DFT results

Task: estimate the a learned potential, on slabs that it relaxed and DFT didn't result for Sc4C2PI (space group P-6m2, #187).
Answer: share of the equilibrium shape on its main form of face, from slabs that a learned potential relaxed and DFT didn't 66 %, elongation of the equilibrium shape, from slabs that a learned potential relaxed and DFT didn't 1 and sphericity of the equilibrium shape, from slabs that a learned potential relaxed and DFT didn't 0.69